## Ti2Pt2NiCuAl2 in P-4m2, -1% [001] uniaxial strain
GGA-PBEsol results
mean transverse strain: 0.474 %

## WNbCN in Pmma
r²SCAN results
density of states within about 0.2 eV of the Fermi level: 0.200 states/eV per atom

## Ca2HfVSb4 in P2/m
r2SCAN+SOC results
computed band gap: 0.00 eV

## GaScO3 in R3c
evGW0@PBEsol results
computed band gap: 5.91 eV

## Mg3Zn3HfO8 in C2/m
r2SCAN+D3(BJ) results
remark: doubtful
hole mass (harmonic mean over directions): 0.857 m_e

## NiNb in P21/m, using the NiHf cell parameters
GGA-PBEsol results
remark: without LO-TO splitting
top optical phonon: 233 cm-1

## ordered AlP0.8As0.2 in Imm2
GGA-PBEsol results
hole mass (harmonic mean over directions): 0.439 m_e
shear modulus (Hill average): 44.44 GPa
Young's modulus (Hill average): 113.3 GPa
Poisson's ratio (Hill average): 0.275
Vickers hardness (empirical estimate): 6.711 GPa

## Cu2InGaO4 in C2/m
r2SCAN+rVV10 results
mean electron mass: 0.48 m_e

## MgZrPdAl in F-43m
MS2 results
density of states within about 0.2 eV of the Fermi level: 0.433 states/eV per atom
mean Fermi velocity: 5.197 10⁵ m/s

## lanthanum yttriate (LaYO3) in Imma
GGA-PBEsol results
remark: without LO-TO splitting
top optical phonon: 632 cm-1

## ordered Zn0.25Hg0.75Se in I-42m
GGA-PBEsol results
lowest optical phonon at the zone centre (negative if imaginary): 23.01 cm⁻¹
mean lattice thermal conductivity at 300 K: 0.996 W/(m K)
lattice thermal conductivity across the c axis at 300 K: 1.047 W/(m K)
lattice thermal conductivity along the c axis at 300 K: 0.893 W/(m K)
mean lattice thermal conductivity at 300 K with a single isotope of each element: 0.998 W/(m K)

## Ta5In3 in Cmmm
HSE12s results
density of states within about 0.2 eV of the Fermi level: 0.438 states/eV per atom

## Li2ScTlS2Se2 in P1
GW (G₀W₀@r2SCAN) results
computed smallest direct gap: 3.319 eV

## AgCNTe in Cm
HSE06 results
lattice constant a: 8.292 Å
lattice constant b: 4.787 Å
lattice constant c: 6.676 Å
density: 3.599 g/cm³
mean distance to the nearest neighbour: 1.661 Å
mean distance from Te to its nearest neighbour: 2.038 Å

## K2NaIrH6 in Fm-3m, (110) in-plane biaxial strain of +1.6%
DSH results
computed band gap: 5.84 eV

## ordered Ta0.5Nb0.5N in Cmc21
PET-OMAD-S (machine-learned potential) results
volume: 10.7 Å³/atom

## MgLaCu2P2 in P-3m1
r²SCAN results
energy of formation: -0.81 eV/atom

## BeZnCd2S4 in P-42m
HSE06 results
computed band gap: 2.97 eV

## ScIn2GaN4 in C2/m
GGA-PBEsol results
volume: 11.4 Å³/atom

## Na2YInO4 in P2/m
HSE06 results
lowest optical phonon at the zone centre (negative if imaginary): 108.7 cm⁻¹

## Co3Al2Ge2 in Immm, (100) in-plane biaxial strain of +1%
r²SCAN results
remark: without LO-TO splitting
top optical phonon: 374 cm-1

## Cs2AuBr in R3m
HSE06 results
energy of formation: -1.09 eV/atom

## RbBeAs in P-6m2
HSE06 results
computed band gap: 1.49 eV

## TaV2C2 in R-3m
GGA-PBEsol results
lowest optical phonon at the zone centre (negative if imaginary): 170.5 cm⁻¹